Computed values

The recoil ejection of Hf from the surface of reconstructed m-HfO2(001) (initially bare) with 8.5 O→S substitutions per nm² (kick along the outward normal to Hf, 2 Hf-O and 4 Hf-S bonds to the surface, 1.38 Å below the highest atom, 1.06 nm² cell at 0 K, one trajectory at 14.1 eV recoil) was studied in r2SCAN molecular dynamics (remark: may be off, as the trajectory didn't conserve energy well), where its net potential-energy increase ΔEp after 123.25 fs equals 7.94 eV, its net potential-energy increase ΔEp after 153.25 fs equals 9.68 eV, its net potential-energy increase ΔEp after 204.25 fs equals 10.20 eV and its net potential-energy increase ΔEp after 303.25 fs equals 10.24 eV.